GdHg3In4 (I4/mmm, tetragonal) / r2SCAN / magnetization M 0.00 Bohr magnetons per atom
SrMn2O4 (Ama2, orthorhombic) / r2SCAN / formation energy -2.40 eV/atom
ZnMnFeF6 (C2/m) / PBE / V/N 12.7 A^3/atom
BaIn4 (I4/mmm, tetragonal) / r2SCAN / theoretical band gap Eg 0.00 eV
NaNiMn2O6 (Cm, monoclinic) / PBE / V/N 11.8 A^3/atom
VO (R3m), double counting: following, kelvin: 600 / PBEsol+DMFT at 600 K, paramagnetic / paramagnetic DMFT band gap 2.1 eV / largest long-time local moment (z component, paramagnetic DMFT) 2.9 μB / largest instantaneous local magnetic moment along one axis from DMFT 2.95 μB
Li3AgS2 (I-42d, tetragonal) / r2SCANh / theoretical band gap Eg 3.14 eV
Tl6TaVS8 (P-43m, cubic) / r2SCAN / ρ_calc 6.31 g/cm3 / E_hull (compound itself excluded from the hull) 2 meV atom⁻¹ / cohesive energy per atom 3.82 eV/atom